{"compound": "Ag3Au3Cu", "space_group": "Imm2", "method": "PBEsol", "theoretical energy band gap [eV]": 0.00}
{"compound": "orthorhombic HfTi2C", "space_group": "#65", "method": "BLYP", "theoretical energy band gap [eV]": 0.00}
{"compound": "Cr4AlTe8", "space_group": "F-43m", "system": "(001) surface, 16.6 Å film", "method": "HISS", "theoretical energy band gap [eV]": 0.00}
{"compound": "tetragonal Mo2RuNi", "space_group": "#139", "system": "(100) slab, 5.7 Å thin film", "method": "LDA", "theoretical energy band gap [eV]": 0.00}
{"compound": "rhombohedral MgLaAu4Zn2", "space_group": "#166", "system": "(10-10) slab, 6.4 Å thin film", "method": "HSE06", "theoretical energy band gap [eV]": 0.00}
{"compound": "rhombohedral La2YSc", "space_group": "#160", "system": "(11-20) slab, 3.5 Å thin film", "method": "HSE06", "theoretical energy band gap [eV]": 0.00}
{"compound": "tetragonal ZrMoN", "space_group": "#129", "method": "SCAN+rVV10", "theoretical energy band gap [eV]": 0.00}
{"compound": "trigonal BSe", "space_group": "#164", "system": "two-dimensional structure, 1 layer thick", "method": "HSEsol", "theoretical energy band gap [eV]": 3.80}
{"compound": "monoclinic Sr3In4Ga2", "space_group": "#12", "system": "(010) slab, 4.9 Å thin film", "method": "r2SCAN", "theoretical energy band gap [eV]": 0.00}
{"compound": "tetragonal Ba2CaNBi", "space_group": "#123", "method": "r2SCAN", "theoretical energy band gap [eV]": 0.00}
{"compound": "TaNi4Al5", "space_group": "P4/mmm", "system": "(110) surface, 6.0 Å film", "method": "HSE06", "theoretical energy band gap [eV]": 0.00}
{"compound": "NbFeIrAl", "space_group": "F-43m", "system": "(110) surface, 4.3 Å film", "method": "HSE06", "theoretical energy band gap [eV]": 0.00}
{"compound": "monoclinic Pb3S2Se", "space_group": "#11", "method": "HSE06", "theoretical energy band gap [eV]": 0.85}
{"compound": "tetragonal Pd8Cu", "space_group": "#139", "system": "(110) slab, 11.5 Å thin film", "method": "HSE06", "theoretical energy band gap [eV]": 0.00}
{"compound": "Zn2SiF8", "space_group": "C2/m", "method": "HSE06", "theoretical energy band gap [eV]": 7.13}
{"compound": "monoclinic InSb2Te2Se2", "space_group": "#10", "method": "MS1", "theoretical energy band gap [eV]": 0.00}
{"compound": "rhombohedral Sc2PBi", "space_group": "#166", "system": "(11-20) slab, 3.8 Å thin film", "method": "BEEF-vdW", "theoretical energy band gap [eV]": 0.63}
{"compound": "tetragonal Mg2Pt5As2", "space_group": "#123", "method": "HSE06", "theoretical energy band gap [eV]": 0.00}
{"compound": "orthorhombic PbGe4", "space_group": "#44", "method": "PBEsol", "theoretical energy band gap [eV]": 0.00}
{"compound": "monoclinic Ti2Sn3S4Se6", "space_group": "#8", "method": "HISS", "theoretical energy band gap [eV]": 1.17}
{"compound": "hexagonal Mg3YCu3", "space_group": "#176", "system": "(0001) slab, 10.9 Å thin film", "method": "PBEsol", "theoretical energy band gap [eV]": 0.00}
{"compound": "CoAgCu4", "space_group": "P4mm", "method": "HISS", "theoretical energy band gap [eV]": 0.00}
{"compound": "rhombohedral ordered In0.75Ga0.25N", "space_group": "#166", "system": "(11-20) slab, 8.0 Å thin film", "method": "PBEsol", "theoretical energy band gap [eV]": 0.00}
{"compound": "rhombohedral BiInO3", "space_group": "#161", "system": "(11-20) slab, 11.7 Å thin film", "method": "HSE06", "theoretical energy band gap [eV]": 3.69}